We ran r2SCAN+D4 on Ge4SeS3 (space group P-1) and found that its vacuum level difference across the freestanding monolayer is 0.00 eV.
We ran r2SCAN+D4 on PtSeS (space group P3m1) and found that its vacuum level difference across the freestanding monolayer is 0.75 eV.